Computed values

Task: estimate the PBEsol ΔSCF on r2SCAN geometries result for the N$_{\mathrm{i}}$-B$_{\mathrm{Ga}}$ complex in wurtzite gallium nitride (P6$_3$mc, No. 186) (charge +3, atom: B with 3 N at 1.45 to 1.47 Å, part of the defect) (remark: such values missed their lab check, which had only other elements).
Answer: B 1s core-level binding energy shift relative to substitutional B on the Ga site in charge state 0 0.73 eV

Task: estimate the r2SCAN ΔSCF result for B on Mg's site next to Ti on Mg's site in MgO (Fm-3m) (charge +3, atom: B with 3 O at 1.40 to 1.41 Å and 3 Mg at 2.44 Å, part of the defect) (remark: such values missed their lab check, which had only other elements).
Answer: B 1s core-level binding energy shift relative to substitutional B on the Mg site in charge state +1 0.59 eV, initial-state component of the B 1s XPS chemical shift, referenced to boron substituting for magnesium in the +1 charge state 0.55 eV and core-hole screening contribution to the B 1s binding-energy shift with respect to substitutional B_Mg with charge +1 0.04 eV

Q: What does HSE06 ΔSCF on r2SCAN geometries give for B on Ga's site next to Te on As's site in zinc-blende GaAs (F-43m) (charge +1, atom: B with 3 As at 2.15 Å and 1 Te at 2.39 Å, part of the defect) (remark: such values missed their lab check, which had only other elements; one k-point can split like atoms by about 0.3 eV)?
A: The B 1s core-level binding energy shift relative to substitutional B on the Ga site in charge state 0 is 0.48 eV.

Q: What does PBEsol ΔSCF on r2SCAN+rVV10 geometries give for a B atom (in B2H6; bonded to 3 H, and to O of the surface) of reacted B2H6 (rearranged) on hydroxylated m-HfO$_2$(001) at a bridging OH coverage of 7.6 nm⁻² (at a coverage of 0.95/nm²) (remark: not checked against measurements; other products may be lower)?
A: The B 1s CLS vs. the B site with 4 H and one B as bonded neighbors in gas-phase B$_2$H$_6$ is -1.92 eV.

Q: What does HSE06 ΔSCF on r2SCAN geometries give for Mg on B's site next to a vacancy of N in h-BN (P63/mmc) (at the measured lattice, charge -2, atom: B with 2 N at 1.49 to 1.62 Å and 1 B at 1.86 Å, 1.2 Å from the defect) (remark: such values missed their lab check, which had only other elements)?
A: The B 1s core-level binding energy shift from the defect-free crystal is -3.78 eV.

Task: estimate the r2SCAN ΔSCF result for Si on As's site next to a vacancy of B in cubic BAs (F-43m) (charge -2, atom: B with 1 Si at 2.02 Å and 3 As at 2.07 to 2.10 Å, 2.0 Å from the defect) (remark: such values missed their lab check, which had only other elements; one k-point can split like atoms by about 0.3 eV).
Answer: B 1s core-level binding energy shift from the defect-free crystal -1.20 eV, initial-state contribution to the B 1s core-level shift relative to the perfect crystal -1.22 eV and final-state relaxation contribution to the B 1s BE shift from the perfect-lattice value 0.02 eV

Q: What does r2SCAN ΔSCF on r2SCAN+rVV10 geometries give for a B atom (in B2H6; bonded to 4 H) of reacted B2H6 (rearranged) on hydroxylated wz-ZnO(0001) (5.6 μ-OH nm⁻²) (at a coverage of 0.92/nm²) (remark: not checked against measurements; the slab has an unscreened polarization field; other products may be lower)?
A: The B 1s CLS vs. the B site with 4 H and one B as bonded neighbors in gas-phase B$_2$H$_6$ is -4.83 eV, the initial-state B 1s binding energy shift with respect to B bound to 4 H and another B in gaseous B$_2$H$_6$ is -2.72 eV and the relaxation contribution to the B 1s chemical shift, referenced to boron bonded to 4 H and one B in the free B$_2$H$_6$ molecule is -2.11 eV.

Q: What does r2SCAN ΔSCF on r2SCAN+rVV10 geometries give for a B atom (bonded to 3 Cl, and to N of the surface) of intact adsorbed BCl3 on NH$_2$- and NH-covered beta-phase Si$_3$N$_4$(10-10) (4.5 and 4.5 per nm², respectively) (at a coverage of 0.76/nm²) (remark: not checked against measurements)?
A: The B 1s binding energy shift relative to B bonded to 3 Cl in gas-phase BCl$_3$ is -2.89 eV, the B 1s binding-energy shift excluding final-state relaxation, relative to B coordinated to 3 Cl in gaseous BCl$_3$ is -1.57 eV and the B 1s final-state shift (screening part only) vs. B bonded to 3 Cl in BCl$_3$(g) is -1.32 eV.

Q: What does HSE06 ΔSCF on r2SCAN geometries give for the Cl$_{\mathrm{C}}$-B$_{\mathrm{C}}$ complex in 4H-silicon carbide (4H polytype, charge +2, on the C site with 4 Si at 1.88 to 1.90 Å and the C site with 4 Si at 1.89 Å, atom: B with 4 Si at 1.85 to 1.94 Å, part of the defect) (remark: such values missed their lab check, which had only other elements)?
A: The B 1s core-level binding energy shift relative to substitutional B on the Si site in charge state -1 is -2.54 eV.

Task: estimate the HSE06 ΔSCF on r2SCAN+rVV10 geometries result for a B atom (bonded to 3 F, and to O of the surface) of intact adsorbed BF3 on hydroxylated m-ZrO$_2$(-111) at a bridging OH coverage of 4.5 nm⁻² (at a coverage of 0.75/nm²) (remark: not checked against measurements; a bond of the surface opens).
Answer: B 1s binding energy shift relative to B bonded to 3 F in gas-phase BF$_3$ -3.86 eV

Q: What does RPBE ΔSCF on r2SCAN+rVV10 geometries give for a B atom (bonded to 3 H, and to N and 2 Ti of the surface) of intact adsorbed BH3 on bare TiN(100) surface (at a coverage of 0.86/nm²) (remark: not checked against measurements)?
A: The B 1s BE shift from B with 3 bonded H neighbors in BH$_3$ vapor (WF of the adsorbate-free surface added) is -5.32 eV.

Q: What does r2SCAN ΔSCF give for the B$_{\mathrm{Be}}$-B$_{\mathrm{Be}}$ complex in bromellite (beryllium oxide) (charge 0, atom: B with 3 O at 1.40 to 1.64 Å and 1 B at 1.73 Å, part of the defect) (remark: such values missed their lab check, which had only other elements)?
A: The B 1s core-level binding energy shift relative to substitutional B on the Be site in charge state +1 is -3.34 eV, the initial-state component of the B 1s XPS chemical shift, referenced to boron substituting for beryllium in the +1 charge state is -2.90 eV and the core-hole screening contribution to the B 1s binding-energy shift with respect to substitutional B_Be with charge +1 is -0.44 eV.